[HSE06 ΔSCF on r²SCAN+rVV10 geometries] pristine GaAs (110) facet, Ga atom (bonded to 3 C, and to As of the surface) of intact adsorbed GaEt3, coverage 0.74 × 10¹⁴ cm⁻² (remark: its lab check passed, but had no case like this; at best metastable, as a reacted form is lower): Ga 2p3/2 relative binding energy (substrate line set to zero) = -1.02 eV
[r²SCAN ΔSCF on r²SCAN+rVV10 geometries] pristine β-Ga2O3(010), surface Ga atom (bonded to 3 O, and to C of the adsorbate; 0.1 Å above the adsorbate-free surface's top heavy atom) beside intact adsorbed acetylacetone (enol), coverage 0.73 × 10¹⁴ cm⁻² (remark: its lab check passed, but had no case like this; the surface is metastable, as it has a lower form; at best metastable, as a reacted form is lower; a bond of the surface opens): Ga 2p3/2 relative binding energy (substrate line set to zero) = -0.34 eV, initial-state contribution to the Ga 2p3/2 core-level shift relative to the substrate peak = -0.03 eV, Ga 2p3/2 XPS shift due to final-state effects, measured from the substrate's own peak = -0.31 eV
[PBEsol ΔSCF on r²SCAN+rVV10 geometries] pristine GaN (10-10) facet, surface Ga atom (bonded to 4 N, and to Al of the adsorbate; 1.1 Å below the adsorbate-free surface's top heavy atom) beside reacted AlMe2(OiPr) (split into C4H10AlO (on Ga and N) and CH3 (on Ga)), coverage 1.01 × 10¹⁴ cm⁻² (remark: its lab check passed, but had no case like this; other products may be lower): Ga 2p3/2 relative binding energy (substrate line set to zero) = 0.17 eV
[HSE06 ΔSCF on r²SCAN+rVV10 geometries] amorphous InGaZnO4 with a surface OH density of 6.9 nm⁻², surface Ga atom (bonded to 3 O, and to N of the adsorbate; 0.9 Å below the adsorbate-free surface's top heavy atom) beside reacted Hf(NEtMe)4 (turned into C12H33HfN4 (with H from the slab, on Ga and O)), coverage 0.43 × 10¹⁴ cm⁻² (remark: its lab check passed, but had no case like this; one small patch, and a learned potential made the glass; the surface is metastable, as it has a lower form; other products may be lower): Ga 2p3/2 relative binding energy (substrate line set to zero) = 0.20 eV